r²SCAN run on monoclinic ordered In0.25Ga0.5Al0.25As (space group C2/m), neutral Al on the Ga site, periodic cell with 32 atoms finished: density of states within about 0.4 eV of the Fermi level = 0.336 states/eV per atom
r²SCAN run on Sc2RuCo (space group Fm-3m), Al substituting for Co, 1 in 8 finished: density of states within about 0.4 eV of the Fermi level = 0.475 states/eV per atom
r²SCAN+D4 run on orthorhombic La4AsPTe2 (space group Pmm2) finished: density of states within about 0.4 eV of the Fermi level = 0.409 states/eV per atom
PBEsol run on rhombohedral Fe3Co3Ni2 (space group R-3m) finished: density of states within about 0.4 eV of the Fermi level = 1.348 states/eV per atom, spin polarisation near the Fermi level = -26.28 %, largest spin moment on one atom = 2.307 μB
PBEsol run on monoclinic Rb2NbBr2I4 (space group C2/m) finished: density of states within about 0.4 eV of the Fermi level = 0.731 states/eV per atom
PBEsol run on SrLa2Ni9 (space group R-3m) finished: density of states within about 0.4 eV of the Fermi level = 0.951 states/eV per atom, spin polarisation near the Fermi level = -14.34 %, largest spin moment on one atom = 0.216 μB
PBEsol run on Mg4IrPtAl2 (space group P-6m2), Pd substituting for Pt, 1 in 4 finished: density of states within about 0.4 eV of the Fermi level = 0.449 states/eV per atom
HSE06 run on Ag6ZnGa (space group P4/mmm) finished: density of states within about 0.4 eV of the Fermi level = 0.245 states/eV per atom
r²SCAN+SOC run on tetragonal Zr2RuPt3Si4 (space group P-4m2) finished: density of states within about 0.4 eV of the Fermi level = 0.323 states/eV per atom
r²SCAN+SOC run on tetragonal SrCa6Mg2 (space group P4/mmm), Cd on the Ca site (site 2 of 3), substituted fraction x = 1/24 finished: density of states within about 0.4 eV of the Fermi level = 0.998 states/eV per atom
HSE06 run on cubic V6RhPt (space group Pm-3), Fe on the Rh site, substituted fraction x = 1/4 finished: density of states within about 0.4 eV of the Fermi level = 0.667 states/eV per atom
HSE06 run on B20 PdAl, Zn on the Al site, substituted fraction x = 1/16 finished: density of states within about 0.4 eV of the Fermi level = 0.260 states/eV per atom
BEEF-vdW run on trigonal Ru2Cu7Al3 (space group P3m1), Zn on the Cu site (next to 4 Al and 10 Cu), dopant: Zn, 3.57% finished: density of states within about 0.4 eV of the Fermi level = 0.524 states/eV per atom
r²SCAN+rVV10 run on orthorhombic La5Sn3O (space group Fmmm) finished: density of states within about 0.4 eV of the Fermi level = 0.732 states/eV per atom
PBEsol run on orthorhombic Sr2CuO3 (space group Immm), Pt on the Cu site, substituted fraction x = 1/5 finished: density of states within about 0.4 eV of the Fermi level = 0.138 states/eV per atom
r²SCAN run on tetragonal Mg5Au3 (space group I4/mcm), Zn on the Au site (next to 10 Mg), dopant: Zn, 8.33% finished: density of states within about 0.4 eV of the Fermi level = 0.250 states/eV per atom
AM05 run on monoclinic Au4Cu (space group C2/m), neutral H interstitial, periodic cell with 30 atoms finished: density of states within about 0.4 eV of the Fermi level = 0.284 states/eV per atom
PBEsol run on MgLa2Ge2 (space group P4/mbm), neutral La-on-Mg antisite, 30-atom cell finished: density of states within about 0.4 eV of the Fermi level = 0.535 states/eV per atom
PBEsol run on Sc2RhZn (space group Fm-3m) finished: density of states within about 0.4 eV of the Fermi level = 0.631 states/eV per atom
r²SCAN run on orthorhombic Zr3AlN (space group Cmcm), Sc on the Zr site (15-fold site), substituted fraction x = 1/18 finished: density of states within about 0.4 eV of the Fermi level = 0.563 states/eV per atom
r²SCAN run on orthorhombic UPd2Ga (space group Pnma) finished: density of states within about 0.4 eV of the Fermi level = 0.970 states/eV per atom, spin polarisation near the Fermi level = 54.89 %, largest spin moment on one atom = 2.452 μB
LDA run on orthorhombic CoSe2, Mg on the Co site, substituted fraction x = 1/8 finished: density of states within about 0.4 eV of the Fermi level = 0.647 states/eV per atom
PBEsol run on tetragonal La2Pd2Pb (space group P4/mbm), Ni on the Pd site, substituted fraction x = 1/12 finished: density of states within about 0.4 eV of the Fermi level = 0.608 states/eV per atom
HSEsol run on tetragonal Ti5Fe4Ga (space group P4/mmm) finished: density of states within about 0.4 eV of the Fermi level = 0.266 states/eV per atom
vdW-DF-cx run on diamond cubic Sn, substitutional Y impurity, substituted fraction x = 1/32 (remark: doubtful) finished: density of states within about 0.4 eV of the Fermi level = 0.234 states/eV per atom
PBEsol run on monoclinic PtNi3Ge4 (space group Pm), Cu on the Ni site (site 2 of 3), dopant: Cu, 8.33% finished: density of states within about 0.4 eV of the Fermi level = 0.334 states/eV per atom
HSE06 run on Hf3O (space group P6322), N substituting for O, 1 in 6 finished: density of states within about 0.4 eV of the Fermi level = 0.405 states/eV per atom
PBEsol run on NbRuPt2 (space group P4/mmm), Cu substituting for Pt, 25% Cu finished: density of states within about 0.4 eV of the Fermi level = 0.444 states/eV per atom
PBEsol run on monoclinic YIrO4 (space group P2_1/c) finished: density of states within about 0.4 eV of the Fermi level = 0.588 states/eV per atom
v2-sregTM run on tetragonal CaPt4P2 (space group P4_2/mnm), neutral P vacancy defect, periodic cell with 28 atoms finished: density of states within about 0.4 eV of the Fermi level = 0.447 states/eV per atom
AM05 run on Pt2AuAg3 (space group P-3m1) finished: density of states within about 0.4 eV of the Fermi level = 0.392 states/eV per atom
r²SCAN run on hexagonal CaAu2In (space group P6_3/mmc), Sn on the In site, substituted fraction x = 1/8 finished: density of states within about 0.4 eV of the Fermi level = 0.370 states/eV per atom